When a shorted SrRuO3(001)/KNbO3(001)/SrRuO3(001) MFM stack (tetragonal P4mm ferroelectric, RuO2 electrode termination) (17 cation layers, KO-terminated, cubic perovskite SrRuO3 strained to match the film, abrupt interfaces, single domain) is calculated with PBEsol on r2SCAN+rVV10 geometries (remark: the same calculation in HSE06 missed its lab check; sensitive to spin; a band edge may be pinned at the Fermi level), the Φ_n (P pointing away from the interface) is 0.89 eV, the Φ_n (P pointing toward the interface) is 0.06 eV, the hole barrier height for polarization directed away from the interface is 0.66 eV and the p-type Schottky barrier with polarisation pointing towards the interface is 1.48 eV.
We ran RPBE on r2SCAN+rVV10 geometries on a shorted capacitor of polar (Pca21) Hf0.5Zr0.5O2 (001) between W(110) electrodes (8 cation planes thick, ordered alloy, bcc W strained to fit the film, single domain, polarization counted from cubic fluorite, with Si in place of all the outermost cations at its top interface, polarized toward the top interface) (remark: the same calculation in HSE06 missed its lab check) and found that its Φ_n (P pointing away from the interface) is 1.35 eV, its Φ_n (P pointing toward the interface) is 1.08 eV, its hole barrier height for polarization directed away from the interface is 2.81 eV and its p-type Schottky barrier with polarisation pointing towards the interface is 3.08 eV.
When a short-circuited metal-insulator-metal stack (metal: Pt(111), insulator: wurtzite Al0.67Sc0.33N(0001)) (10-cation-layer monodomain film, zigzag-chain ordering of the minority cation, abrupt interfaces, face-centered cubic platinum strained to match) is calculated with spin-polarized r2SCAN+rVV10 on geometries relaxed without spin (remark: the same calculation in HSE06 missed its lab check), the Φ_n (P pointing away from the interface) is 1.88 eV, the Φ_n (P pointing toward the interface) is 2.20 eV, the hole barrier height for polarization directed away from the interface is 1.46 eV and the p-type Schottky barrier with polarisation pointing towards the interface is 1.14 eV.
When a short-circuited TaC(111)/AlN(0001)/TaC(111) capacitor with a wurtzite film and C-terminated electrodes (MFM stack with abrupt interfaces, single-domain FE of 8 cation layers, rock-salt-phase TaC strained to the FE lattice) is calculated with TASK on r2SCAN+rVV10 geometries (remark: the same calculation in HSE06 missed its lab check), the Φ_n (P pointing away from the interface) is 2.36 eV, the Φ_n (P pointing toward the interface) is 4.22 eV, the hole barrier height for polarization directed away from the interface is 3.69 eV and the p-type Schottky barrier with polarisation pointing towards the interface is 1.83 eV.
When a shorted capacitor of tetragonal (P4mm) PbTiO3 (001) between Pd(001) electrodes (16 cation planes thick, ending in TiO2 below and PbO above, fcc Pd strained to fit the film, abrupt single-domain model, polarized toward the top interface) is calculated with RPBE on r2SCAN+rVV10 geometries (remark: the same calculation in HSE06 missed its lab check), the Φ_n (P pointing away from the interface) is 0.99 eV, the Φ_n (P pointing toward the interface) is 0.53 eV, the hole barrier height for polarization directed away from the interface is 0.77 eV and the p-type Schottky barrier with polarisation pointing towards the interface is 1.23 eV.
We ran LDA on r2SCAN+rVV10 geometries on a shorted BaTiO3-based FeCAP (P4mm phase, (001) orientation) with Ir(001) electrodes (17 cation planes thick, ending in TiO2, fcc Ir strained to fit the film, abrupt single-domain model) (remark: the same calculation in HSE06 missed its lab check; carriers spilled into the film in r2SCAN+rVV10, so barriers and fields reflect a pinned band edge, not the interface) and found that its Φ_n (P pointing away from the interface) is 0.24 eV, its Φ_n (P pointing toward the interface) is -0.33 eV, its hole barrier height for polarization directed away from the interface is 1.52 eV and its p-type Schottky barrier with polarisation pointing towards the interface is 2.09 eV.
When a short-circuited metal-insulator-metal stack (metal: W(110), insulator: wurtzite Al0.67Sc0.33N(0001)) (thickness 8 cation layers, zigzag-chain ordering of the minority cation, bcc-W strained to the film's in-plane lattice, single domain, abrupt interfaces) is calculated with PBEsol on r2SCAN+rVV10 geometries (remark: the same calculation in HSE06 missed its lab check), the Φ_n (P pointing away from the interface) is 0.76 eV, the Φ_n (P pointing toward the interface) is 1.23 eV, the hole barrier height for polarization directed away from the interface is 2.10 eV and the p-type Schottky barrier with polarisation pointing towards the interface is 1.63 eV.
We ran RPBE on r2SCAN+rVV10 geometries on t-BaTiO3(001) (space group P4mm) between TiC(001) electrodes in short circuit (16 cation planes thick, ending in TiO2 below and BaO above, rock-salt TiC strained to fit the film, abrupt single-domain model, polarized toward the top interface) (remark: the same calculation in HSE06 missed its lab check; the electrode is strained by up to 8.2%; a band edge may be pinned at the Fermi level) and found that its Φ_n (P pointing away from the interface) is 0.67 eV, its Φ_n (P pointing toward the interface) is 0.25 eV, its hole barrier height for polarization directed away from the interface is 1.23 eV and its p-type Schottky barrier with polarisation pointing towards the interface is 1.65 eV.